Within r²SCAN, Hf$_{2}$N$_{3}$Sr (P$\bar{3}$m1, #164) is found to have a modulus of rigidity of 142 GPa and an E of 343 GPa.